Computed values

Crystal; System; Functional; Remark; Result
tetragonal C₂Y; r2SCAN structure; r²SCAN + SOC; -; "ρλ along the a axis at constant λ 12.6 ×10⁻¹⁶ Ω m²; resistivity–mean free path product for transport along c, constant-λ approximation 8.14 ×10⁻¹⁶ Ω m²; ρ·λ (constant-MFP model, with ρ taken as 3/Tr σ) 10.6 ×10⁻¹⁶ Ω m²"
Hf adatom on free-standing 1L 1H-WS₂ with a WS6 nanopore (one W and all six S bonded to it absent); -; HSE06+rVV10 on r²SCAN+rVV10 geometries; "not checked against measurements; the empty opening is metastable; leaving the opening costs more"; activation energy for penetration of the sheet from the site where it lands 0.21 eV
α-Al₂O₃; H–H defect pair (Hᵢ–Hᵢ), charge +1, spin 1/2, about C1 symmetry, nucleus: O with 4 Al at 1.87 to 2.01 Å and 1 H at 1.94 Å, 1.94 Å from the atom with the most spin; HSE06; this charge is never the stable one; spin-up minus spin-down p occupation in the atom's PAW sphere 0.046 electrons
Ga-Zn-O in the amorphous phase (Ga:Zn at. ratio 1:2); "O atom (bonded to 1 Ga and 3 Zn; 3.94 Å from the defect) at an O vacancy holding one H (charge +1; as H on metal; the missing O was bonded to 2 Ga and 1 Zn; nearest metals Ga at 1.8 Å, Zn at 1.9 Å, Zn at 2.5 Å, Ga at 3.2 Å and Zn at 3.6 Å)"; r2SCAN; "such values missed their lab check; a learned potential made the glass; includes a lasting rearrangement of the glass"; "C_Q(¹⁷O) -0.95 MHz; ηQ 0.31"
polar o-Hf₀.₅Zr₀.₅O₂ with 6.25% of the cations replaced by Ge; clamped to the polar phase's (111) plane at -1% biaxial strain, in its own lowest orientation, one quasi-random Hf15Zr15Ge2O64 cell; LDA; not checked against measurements; energy relative to the polar orthorhombic Pca2_1 film 0.0 meV per formula unit
Si₀.₅Ge₀.₅(100) with each Si–Ge dimer capped by OH at Si and H at Ge, alternating sides along the row; etch step (*Ge)(*GeH)(*Si)Si(OH) + HCl(g) → (*Ge)(*GeH)SiCl(OH) + *SiH (HCl breaking the Si-Si back bond), at the Si that starts bonded to O at 1.66, Si at 2.36, Ge at 2.40 and Ge at 2.47 Å, whose 2.36 Å bond breaks, 1.22 nm² cell; r²SCAN+rVV10; "its k-points omit Γ, so the gap may be too wide; one random arrangement of the alloy"; "highest occupied level of the slab relative to the vacuum level before reaction -4.73 eV; vacuum-aligned LUMO level of the starting slab -3.24 eV"
one gold atom on an unsupported, defect-free monolayer of GaS; where it lands, in a periodic sheet of 64 atoms; HSE06+rVV10 on r²SCAN+rVV10 geometries; -; "highest occupied molecular orbital (HOMO) energy with respect to the vacuum on the atom's side of the sheet -5.14 eV; E_LUMO vs. vacuum level on the side with the atom -4.00 eV"
the gas-phase dissociative electron attachment e⁻ + BEtCl2 → BEtCl⁻ + Cl; -; ωB97M-V//ωB97X-D3(BJ); not checked against measurements; 0 K thermochemical threshold energy 4.55 eV